* Pt₄TiSe₁₀ (P3̄m1), bismuth-on-platinum substitution (site 1 of 2), 1/12 substitution: HSE06+D3(BJ) (remark: doubtful: it includes the strain energy of another functional's geometry) energy of substitution 1.64 eV
* V₇Ge (Pm3̄), silicon-on-germanium substitution, 1/4 substitution: hybrid DFT (HSE06) energy of substitution -0.38 eV
* 2H-zinc selenide, silicon-on-zinc substitution, 1/18 substitution: DFT (r2SCAN) energy of substitution 3.18 eV
* ScGe2TaO8 (I-4m2), Cl substituting for O (site 1 of 2), 1 in 32: WC (remark: doubtful: it includes the strain energy of another functional's geometry) energy of substitution 3.72 eV
* ScIn (P4/mmm), Hf substituting for Sc, 1 in 16: r²SCAN+rVV10 energy of substitution 0.76 eV
* Ba₂In₂O₅ (barium indate) (Ima2), thallium-on-indium substitution (4-fold site), 1/8 substitution: MS-PBEl (remark: doubtful: it includes the strain energy of another functional's geometry) energy of substitution 2.01 eV
* AlPt₇ (Fm3̄m), germanium-on-aluminum substitution, 1/4 substitution: MACE-MPA-0 (machine-learned potential) energy of substitution 1.62 eV
* Cu₇Co (P2/m), gold-on-copper substitution (site 4 of 5), 1/28 substitution: r²SCAN+rVV10 (remark: doubtful: it includes the strain energy of another functional's geometry) energy of substitution 0.03 eV
* Co₇Ti₄Ge₆ (Im3̄m), niobium-on-titanium substitution, 1/8 substitution: r²SCAN+rVV10 energy of substitution 0.92 eV
* Al₂Pd (Fm3̄m), lithium-on-aluminum substitution, 1/32 substitution: DFT (r2SCAN) (remark: doubtful) energy of substitution 0.86 eV
* C11b molybdenum digermanide, gold-on-molybdenum substitution, 1/16 substitution: r²SCAN+SOC (remark: doubtful: it includes the strain energy of another functional's geometry) energy of substitution 2.75 eV
* MgZn3Te4 (Amm2), Ag substituting for Zn (site 2 of 2), 1 in 12: DFT (r2SCAN) energy of substitution 1.46 eV
* CuAu₃Mg (C2/c), lead-on-magnesium substitution, 1/6 substitution: PET-OMAD-S (machine-learned potential) energy of substitution 1.95 eV
* Mn2CoAl (F-43m), As substituting for Co, 1 in 8: DFT (r2SCAN) (remark: doubtful: the run may have ended in a false, metastable or unconverged electronic or spin state) energy of substitution 1.22 eV
* Sb₈Se₃ (C2/m), bromine-on-selenium substitution (3-fold site), 1/9 substitution: rVV10 energy of substitution -0.28 eV
* Sn2SiGe3 (Pmm2), Bi substituting for Ge (next to 2 Ge and 2 Si), 1 in 12: r²SCAN+SOC (remark: doubtful: it includes the strain energy of another functional's geometry) energy of substitution 1.07 eV
* ordered Ta₀.₂₅Nb₁.₇₅N (P3m1), carbon-on-nitrogen substitution (site 2 of 4), 1/16 substitution: hybrid DFT (HSE06) energy of substitution 0.43 eV
* Ge6SSeTe4 (Pm), Ga substituting for Ge (next to 1 S and 5 Te), 1 in 24: DFT (r2SCAN) energy of substitution -0.28 eV
* M-type GdTaO4 (C2/c), La substituting for Ta, 1 in 4: MACE-MPA-0 (machine-learned potential) energy of substitution 3.04 eV
* ZnRh₂Y₃Mg₃ (P31m), lutetium-on-yttrium substitution, 1/9 substitution: hybrid DFT (HSE06) (remark: doubtful: it includes the strain energy of another functional's geometry) energy of substitution 0.05 eV
* Ga₇P₆As (R3), silicon-on-gallium substitution (site 3 of 3), 1/14 substitution: DFT (PBEsol) energy of substitution 1.33 eV
* ordered Rb₀.₅Li₀.₅Br (P4/nmm), selenium-on-bromine substitution (6-fold site), 1/16 substitution: hybrid DFT (HSE06) (remark: doubtful: the cell's symmetry or starting geometry may have kept it from a lower structure) energy of substitution 3.18 eV
* Y₈CGe₃Te₄ (R3̄m), arsenic-on-germanium substitution, 1/6 substitution: DFT (PBEsol) energy of substitution -1.64 eV
* TaRb₂SCl₅ (I4mm), arsenic-on-sulfur substitution, 1/4 substitution: DFT (r2SCAN) energy of substitution 3.30 eV